formula, space group, case, method, remark, result
baddeleyite-type hafnium(IV) oxide, -, "(Nᵢ + Sn_Hf) complex, charge +1, C1 symmetry", r²SCAN, -, shortest N–O bond length at the defect 1.452 Å; total spin magnetic moment 0 μ_B
alpha-quartz SiO2, P3221, "N on O's site next to Zr on Si's site, charge +1, C1 symmetry", PBEsol at r²SCAN's lattice, the structure may be metastable in r2SCAN, nitrogen–oxygen bond distance in the defect center 1.446 Å